First-principles data

[PBE] CuPt-ordered InGaSb2 in R3m, rhombohedral: lattice constant a = 4.543 Å, unit-cell edge length c = 22.29 Å, density ρ = 5.353 g/cm³, mean distance to the closest neighbouring atom = 2.739 Å, minimum interatomic distance = 2.690 Å
[PBEsol] strontium chloride in P-62m, hexagonal: density ρ = 3.575 g/cm³, mean distance to the closest neighbouring atom = 2.967 Å, lattice constant a = 7.635 Å, unit-cell edge length c = 4.376 Å, mean Sr–neighbor distance (9 nearest neighbors) = 3.054 Å [expt.: SrCl2 (cubic, Fm-3m): density 3.05 g/cm³]
[r2SCAN] VTaO4 in I-4m2, tetragonal: largest atomic spin magnetic moment = 1.861 μ_B
[PBE] IrNiSi2 in Pmc21: enthalpy of formation = -0.6 eV atom⁻¹
[PBEsol] Cd4SSeTe2 in R3m, Ag substituting for Cd (next to 3 Se and 1 Te), 1 in 16: ΔE_sub = 1.3 eV
[LDA] PbSiGe2 in R3m, neutral Pb vacancy, 28-atom cell, from the pure elements (remark: doubtful: it includes the strain energy of another functional's geometry): formation energy = 2.2 eV
[PW91] cupric oxide, two-dimensional (2D) nanosheet: mean density of states in a window of roughly ±0.4 eV centred on EF = 0.450 states/eV per atom
[PBE] FeCo4 in I4/mmm, tetragonal, (110) facet, 3.5 Å film: surface formation energy = 2.4 J/m2
[HSE06] YScInN3, (010) film, about 7 Å thick (on the ordered crystal's own axes), with La for the outermost Y: electron affinity χ = 1.7 eV
[vdW-DF2] LaNiBN in P4/nmm, tetragonal: calculated electronic band gap = 0.0 eV [expt.: band gap 0 eV (a metal, no gap)]
[r2SCAN] SnSiGe2 in R3m, rhombohedral, neutral Sn vacancy (V_Sn), 28-atom cell: mean density of states in a window of roughly ±0.4 eV centred on EF = 0.232 states/eV per atom
[PBE0@PBE] potassium yttrium tetrafluoride in R-3m, rhombohedral: calculated widest band gap in the vicinity of the Fermi level = 10.02 eV, calculated energy gap between occupied and unoccupied states = 10.02 eV
[PET-OMat-S+D3(BJ) (machine-learned potential)] As2Se3 in P21/c, sheet, 3 layers: cleaving energy = 0.4 J/m2
[r2SCAN] SnPtS2Se2 in C2/m, monoclinic, two-dimensional (2D) nanosheet, 1 layer (remark: doubtful: it includes the strain energy of another functional's geometry): enthalpy of formation = -0.5 eV atom⁻¹
[PBE+D3(BJ)] dicalcium stannide in Pnma, orthorhombic, (001) facet, 19.2 Å film: work function = 3.2 eV
[RPBE] orthorhombic perovskite strontium zirconate in Pnma, orthorhombic, (001) facet, 5.8 Å film: electron affinity χ = 1.2 eV
[SevenNet-l3i5 (machine-learned potential)] Cr2VAs2I2 in C2/m, monoclinic, (001) facet, 6.1 Å film: surface formation energy = 0.1 J/m2
[WC] Ca2HfZrS6 in R3, rhombohedral: cell volume per atom = 23 Å^3/atom
[PET-OMat-S+D3(BJ) (machine-learned potential)] CaHfO2F2 in R3m, rhombohedral, neutral Ca vacancy (V_Ca), 24-atom cell, from the pure elements: formation energy = 10.0 eV
[SCAN] HfZrS4, Ta substituting for Hf in a sheet, 25% Ta: work function = 5.3 eV
[PBEsol] Sb2Se2Te, neutral Se vacancy (V_Se) in a sheet, 35-atom cell: z_max − z_min of the atomic positions = 7.075 Å, avg. 1NN radial relaxation around the defect (+ outward, − inward) = -0.087 Å, greatest distance moved by any host atom = 0.096 Å
[PET-OMat-S (machine-learned potential)] NiSb2 in Pnnm: enthalpy of formation = -0.2 eV atom⁻¹ [expt.: formation enthalpy -74.1 kJ/mol (ε)]
[LDA] rock-salt LaS in Fm-3m (remark: doubtful: it includes the strain energy of another functional's geometry): enthalpy of formation = -2.4 eV atom⁻¹ [expt.: formation enthalpy -472.4 kJ/mol (cubic, 298 K)]
[r2SCAN] Y3LuAl2O9 in P31m, trigonal: electron effective mass m* = 0.43 mₑ
[r2SCAN] B2 CoFe in Pm-3m, cubic (remark: doubtful: the average over energy may be far from the value at the Fermi level itself, and can even change the other way): mean density of states in a window of roughly ±0.4 eV centred on EF = 0.366 states/eV per atom, DOS spin polarization near EF = -28.00 %
[PBE+D3(BJ)] bismuth telluride in R-3m, rhombohedral, two-dimensional (2D) nanosheet, 1 layer: cleaving energy = 0.5 J/m2
[PBE] Ti4NbN5 in Immm, orthorhombic, (001) facet, 15.2 Å film: work function = 3.0 eV
[PET-OMat-S (machine-learned potential)] BiSb3Se3Te3 in Cm, monoclinic: lowest zone-centre optic mode frequency (negative when imaginary) = 38.37 cm⁻¹
[PET-OMat-S (machine-learned potential)] Cd8TeS3Se4 in R3m, rhombohedral: G_VRH = 14.82 GPa, E_VRH = 40.09 GPa, elastic constant C11 = 69.98 GPa, elastic constant C12 = 35.47 GPa, elastic constant C13 = 30.94 GPa, elastic constant C33 = 73.61 GPa
[HSE06@PBE] MgZrO3 in R3c, (11-20) surface, 8.0 Å film: calculated electronic band gap = 5.3 eV
[LDA] PtNiAl3 in P3m1, trigonal, (11-20) facet, 8.3 Å film: mean density of states in a window of roughly ±0.2 eV centred on EF = 0.346 states/eV per atom
[HSE06@PBE] Zn3STe2 in P3m1, (11-20) surface, 6.2 Å film: electron affinity χ = 3.5 eV